First-principles data

r²SCAN ΔSCF on HSE06 geometries predicts that an O atom (bonded to 1 Si at 1.57 Å and 1 Zr at 2.01 Å with an angle of 125°; 0.2 Å into the amorphous ZrO2 from the SiO2/ZrO2 interface nearest the channel's upper face) in a stack of ZrO2/SiO2 bilayer on (001) silicon (remark: atoms' shifts narrowly missed their lab check; one small model of the interface; includes this model's interface dipole) has an O 1s core-level shift relative to the mean binding energy inside the amorphous SiO2 on the channel's top face of -1.69 eV.
HSE06 ΔSCF on r²SCAN geometries predicts that an O atom (neighbours Ga at 1.83 Å (which has 4 O), In at 2.07 Å (5 O), In at 2.27 Å (5 O); 2.6 Å from the defect) at interstitial H (charge -1; as H on metal; nearest metals In at 1.9 Å, In at 2.0 Å, In at 3.6 Å, In at 3.7 Å and In at 3.7 Å) in low-density non-crystalline InGaZnO4 (mass density 5.53 g/cm³) (remark: not checked against measurements; a learned potential made the glass; usually not the lowest form at this charge; without the cell's charged background, about 0.2 eV higher per unit of positive charge) has a ΔEB(O 1s) with respect to the pristine-film O average of -0.65 eV.
HSE06 ΔSCF on r²SCAN+rVV10 geometries predicts that an O atom (in a molecule with no bond to the surface; bonded to H and C; donating an H bond to O) of intact adsorbed acetic acid on low-cristobalite SiO2 (101) facet carrying trimethylsilyloxy groups at 2.4/nm² and OH at 2.4/nm² (coverage = 0.61/nm2) (remark: not checked against measurements; one of several forms of this termination; at best metastable, as a reacted form is lower) has an O 1s binding energy shift relative to O bonded to H and C in gas-phase AcOH of -1.56 eV.
LAK ΔSCF on r²SCAN geometries gives an O atom (neighbours Zn at 1.99 Å (which has 4 O), In at 2.13 Å (5 O), In at 2.19 Å (7 O), In at 2.37 Å (5 O); 2.57 Å from the defect) at an O vacancy holding two H (charge 0; as two H on metals; the missing O was bonded to 4 In; nearest metals In at 2.1 Å, In at 2.2 Å, In at 2.7 Å, In at 3.0 Å and In at 3.5 Å) in a-In-Zn-O (cation ratio In:Zn = 2:1) (remark: not checked against measurements; a learned potential made the glass; the structure isn't a minimum in HSE06) a ΔEB(O 1s) with respect to the pristine-film O average of -0.66 eV.
r²SCAN ΔSCF on r²SCAN+rVV10 geometries gives an O atom (in C11H21O2; bonded to C, and to Si of the surface; accepting an H bond from O) of reacted 2,2,6,6-tetramethyl-3,5-heptanedione (enol) (turned into C11H21O2 (with H from the slab, on Si)) on Si(100)-(2×1) with two H atoms per dimer, one at each end (coverage = 0.42/nm2) (remark: not checked against measurements; other products may be lower) a core-level O 1s binding-energy shift (relative to O bonded to C in gaseous Hthd) of -0.62 eV, an initial-state part of the O 1s shift (relative to O bonded to C in gaseous Hthd) of 0.90 eV and a final-state (screening) part of the O 1s shift (relative to O bonded to C in gaseous Hthd) of -1.52 eV.
r²SCAN ΔSCF gives an O atom (neighbours Ga at 1.83 Å (which has 4 O), Ga at 1.87 Å (5 O), Ga at 1.96 Å (5 O)) in amorphous In-Ga-Zn oxide (In:Ga:Zn = 1:3:2) (defect-free, quenched sample 1) (remark: not checked against measurements; a learned potential made the glass) a ΔEB(O 1s) with respect to the pristine-film O average of -0.08 eV.
r²SCAN ΔSCF predicts that an O atom (of a hydroxyl; neighbours In at 2.08 Å (which has 5 O), In at 2.10 Å (6 O); H at 1.013 Å; 1.01 Å from the defect) at interstitial H (charge -1; as a hydroxyl; nearest metals In at 2.6 Å, In at 2.7 Å, In at 2.8 Å, In at 2.8 Å and Zn at 3.1 Å) in amorphous mixed oxide of indium, gallium and zinc in the atomic proportions 4:2:3 (remark: a learned potential made the glass; it may ionize in a larger cell; metals trap two of the electrons, and in HSE06 such forms are almost never as stable as charge +1; includes a lasting rearrangement of the glass; without the cell's charged background, about 0.2 eV higher per unit of positive charge) has a ΔEB(O 1s) with respect to the pristine-film O average of 0.64 eV.
LAK ΔSCF on r²SCAN geometries predicts that an O atom (neighbours Ga at 1.87 Å (which has 4 O), Ga at 1.88 Å (4 O), Ga at 1.91 Å (3 O); 3.16 Å from the defect) at an O vacancy (charge 0; the missing O was bonded to 2 In and 1 Ga; nearest metals Ga at 1.5 Å, In at 1.7 Å, In at 2.7 Å, Ga at 3.1 Å and Ga at 3.2 Å) in amorphous In-Ga oxide (In:Ga = 1:1) (remark: not checked against measurements; a learned potential made the glass) has a ΔEB(O 1s) with respect to the pristine-film O average of 0.59 eV.
PBEsol ΔSCF on r²SCAN geometries gives the Si_Y defect in bixbyite yttria (charge +1, on the Y site with 6 O at 2.25 to 2.33 Å, atom: O with 1 Si at 1.69 Å and 3 Y at 2.44 to 2.50 Å, 1.7 Å from the defect) (remark: such values missed their lab check) a ΔBE(O 1s) vs. defect-free bulk of 1.31 eV.
PBEsol ΔSCF on r²SCAN+rVV10 geometries predicts that an O atom (bonded to C, and to Al of the surface; accepting an H bond from O) of intact adsorbed acetylacetone (enol) on a-Al2O3 with OH coverage of 7.2 nm⁻² (coverage = 0.90/nm2) (remark: not checked against measurements; one small patch, and a learned potential made the glass; the surface is metastable, as it has a lower form) has an O 1s CLS w.r.t. the C-bound O site of gas-phase H(acac) of 0.64 eV.
HSE06 ΔSCF on r²SCAN geometries predicts that the O_i–O_i center in monoclinic hafnia (charge +2, atom: O with 2 O at 1.47 to 1.51 Å and 2 Hf at 2.29 to 2.54 Å, part of the defect) (remark: such values missed their lab check) has a ΔEB(O 1s) relative to the perfect-crystal O site average of 5.67 eV.
PBEsol ΔSCF on r²SCAN geometries predicts that the H_i–F_O center in β-gallium(III) oxide (C2/m) (charge 0, on the O site with 3 Ga at 1.84 to 1.94 Å, atom: O with 3 Ga at 1.84 to 1.87 Å, 2.3 Å from the defect) (remark: such values missed their lab check) has a ΔEB(O 1s) relative to the same site in the perfect lattice of -0.63 eV and a ΔEB(O 1s) relative to the perfect-crystal O site average of -0.52 eV.
PBEsol ΔSCF on HSE06 geometries gives an O atom (bonded to 2 Si at 1.61 to 1.67 Å with an angle of 141°; 3.3 Å from the defect's centre; 0.6 Å into the amorphous SiO2 from the Si/SiO2 interface at the channel's lower face) at a Si dangling bond (backed by three Si, a centre of the Pb family) (charge -1; 0.6 Å into the Si from the Si/SiO2 interface at the channel's lower face) in a stack of HfO2/SiO2 bilayer on (110) silicon (remark: atoms' shifts narrowly missed their lab check; one small model of the interface) an O 1s chemical shift relative to the same atom in the absence of the defect of -0.39 eV, an O 1s chemical shift due to initial-state effects, relative to the same atom in the defect-free system of -0.38 eV and a contribution of final-state screening to the oxygen 1s XPS shift compared with the same atom without the defect of -0.01 eV.
PBEsol ΔSCF on r²SCAN+rVV10 geometries predicts that an O atom (in O2; bonded to O, and to 2 Cu of the surface) of reacted O3 (split into O2 (on Cu) and O (on Cu)) on clean (111) surface of copper (coverage = 1.14/nm2) (remark: not checked against measurements; other products may be lower) has a core-level O 1s binding-energy shift (relative to O bonded to 2 O in gaseous O3, after adding the adsorbate-free surface's work function) of -11.62 eV.
PBEsol ΔSCF on r²SCAN geometries predicts that the Sc_Ti defect in anatase titanium dioxide (charge -1, atom: O with 2 Ti at 1.90 to 1.91 Å and 1 Sc at 2.12 Å, 2.1 Å from the defect) (remark: such values missed their lab check) has a ΔBE(O 1s) vs. defect-free bulk of -0.23 eV.
HSE06 ΔSCF predicts that an O atom (bonded to 3 Al at 1.79 to 1.87 Å; 2.1 Å from the defect's centre; 2.0 Å into the amorphous Al2O3 from the interface) at an O vacancy with added 2 H (charge +2; 1.2 Å into the amorphous Al2O3 from the interface) in a stack of amorphous Al2O3 on amorphous InGaZn4O7 (remark: atoms' shifts narrowly missed their lab check; one small model of the interface; includes a wider rearrangement of the stack; includes this model's interface dipole) has an O 1s core-electron binding energy shift (ΔCEBE), zeroed at the interior average of the amorphous InGaZn4O7 film without the defect of 0.89 eV.